{"formula": "monoclinic AgCuF₄", "sg": "P2₁/c, monoclinic", "case": "2D slab, 2 layers", "xc": "PBE+D3(BJ)", "electron affinity [eV]": 6.88}
{"formula": "CaCd2As2", "sg": "P-3m1", "case": "(11-20) surface, 8.9 Å film", "xc": "PBE+D3(BJ)", "electron affinity [eV]": 3.87}
{"formula": "(11-20) trigonal SnSi₅ surface", "sg": "P3m1, trigonal", "case": "8.0 Å film, hydrogen-capped", "xc": "revTPSS", "electron affinity [eV]": 3.59}
{"formula": "InGaPSb", "sg": "P3m1", "case": "(11-20) surface, 6.4 Å film", "xc": "PBE+D3(BJ)", "electron affinity [eV]": 4.43}
{"formula": "orthorhombic ordered Sn₀.₅Ge₀.₅Se", "sg": "Pmc2₁, orthorhombic", "case": "2D slab, 3 layers", "xc": "PBE", "remark": "doubtful", "electron affinity [eV]": 4.25}
{"formula": "monoclinic In₅GaSe₆", "sg": "Cm, monoclinic", "case": "2D slab, 1 layer", "xc": "PBE+D3(BJ)", "remark": "doubtful", "electron affinity [eV]": 4.28}
{"formula": "(110) cubic zinc telluride surface", "case": "10.9 Å film", "measured": "ZnTe (cubic, F-43m): electron affinity 3.5 eV", "xc": "RPBE+D3(BJ)", "electron affinity [eV]": 3.40}
{"formula": "(11-20) trigonal ordered In₀.₅Ga₀.₅Sb surface", "sg": "P3m1, trigonal", "case": "9.1 Å film", "xc": "PBE", "electron affinity [eV]": 3.82}
{"formula": "(010) orthorhombic ordered Sn₀.₅Si₀.₅O₂ surface", "sg": "Cmmm, orthorhombic", "case": "9.7 Å film", "xc": "r2SCAN", "electron affinity [eV]": 5.29}
{"formula": "orthorhombic silicon diphosphide", "sg": "Pbam, orthorhombic", "case": "2D slab, 1 layer", "xc": "HSE06@PBE", "electron affinity [eV]": 3.81}
{"formula": "Li3PS4", "sg": "I-42m", "case": "(100) surface, 5.6 Å film", "xc": "LDA", "electron affinity [eV]": 3.07}
{"formula": "BiSbTe₃", "case": "In_Bi center in a sheet, 1 in 4", "xc": "PBE", "remark": "doubtful", "electron affinity [eV]": 4.59}
{"formula": "In₄AlGaSe₆", "case": "2D slab", "xc": "PBE+D3", "remark": "doubtful", "electron affinity [eV]": 3.92}
{"formula": "(100) orthorhombic BaBiO₂Cl surface", "sg": "Cmcm, orthorhombic", "case": "5.8 Å film", "xc": "PBE", "electron affinity [eV]": 3.71}
{"formula": "zirconium silicate", "case": "thin (001)-oriented layer, about 13 Å thick", "xc": "PBEsol", "electron affinity [eV]": 3.32}
{"formula": "(010) polar orthorhombic zirconium dioxide surface", "case": "5.1 Å film", "measured": "ZrO2 (phase not stated): electron affinity 2.5 eV", "xc": "PBEsol", "electron affinity [eV]": 3.92}